First-principles data

LDA run on Ti₂MgO₄ (Fd3̄m), (110)-plane biaxial strain: +2% finished: DOS near EF (about ±0.4 eV) = 0.591 states/eV per atom, E(ε) − E(0) = 7.099 meV atom⁻¹, mean in-plane stress (negative in compression) = 5.363 GPa
HSE06 run on V₂TaN₃ (P6₃mc) finished: DOS near EF (about ±0.4 eV) = 0.318 states/eV per atom
TASK run on Co₄Ca₂B₄ON (Cmmm), uniaxial strain ∥ [100]: +2.4% finished: DOS near EF (about ±0.4 eV) = 0.482 states/eV per atom
SG4 run on Ti3CuN2 (P63/mmc), on the lattice of Ti3ZnN2 finished: DOS near EF (about ±0.4 eV) = 0.653 states/eV per atom
LDA run on ordered ScZrSi₀.₅Ge₁.₅As₂ (Fmm2) finished: DOS near EF (about ±0.4 eV) = 0.529 states/eV per atom
MS-PBEl run on InLuY₂Mg₂ (P3̄m1) finished: DOS near EF (about ±0.4 eV) = 0.730 states/eV per atom, E_mix (ref. Mg₂Y₃In and Mg₂Lu₃In, both P3̄m1) = -2.699 meV atom⁻¹
HSE06 run on MoTiW₂Se₈ (Pmm2) finished: DOS near EF (about ±0.4 eV) = 0.205 states/eV per atom
HSEsol+SOC run on Sn₂Sc₆SiTe₃ (C2/m) finished: DOS near EF (about ±0.4 eV) = 0.173 states/eV per atom
PBEsol run on Zn₄N (Pm3̄m) finished: DOS near EF (about ±0.4 eV) = 0.328 states/eV per atom, ω_max(Γ) of the simulation cell = 424.6 cm-1
PBEsol run on Sn₃Rh₄Nb₄Sb (P4̄3m), (111)-plane biaxial strain: +1% finished: DOS near EF (about ±0.4 eV) = 0.865 states/eV per atom, E(ε) − E(0) = 3.095 meV atom⁻¹, mean in-plane stress (negative in compression) = 2.546 GPa
r²SCAN run on BiIn (P4/nmm) (remark: doubtful: it relaxed to a cell whose proportions differ from the given one's by over 8%) finished: DOS near EF (about ±0.4 eV) = 0.285 states/eV per atom
PBEsol run on CrSb₂ (I4/mcm) finished: DOS near EF (about ±0.4 eV) = 0.679 states/eV per atom, degree of spin polarisation around EF = 19.65 %, maximum spin magnetic moment on a single atom = 2.055 Bohr magnetons; vs experimental value: CrSb2 (phase not stated): ordered moment 1.94 μB (for Cr, 4 K, neutron diffraction)